First-principles data

K$_{3}$UPu$_{2}$S$_{6}$ [C2/m] / r2SCAN+rVV10 / formation energy -1.9 eV/atom
Hf$_{2}$TiAl [P4/mmm] / r²SCAN / quadrupole coupling size (Ti) 17.0 MHz / highest NQR line (Ti) 3.64 MHz / field gradient Vzz (Al) -0.47 ×10²¹ V/m² / field gradient's asymmetry (Al) 0.08 / quadrupole coupling size (Al) 1.68 MHz / highest NQR line (Al) 0.502 MHz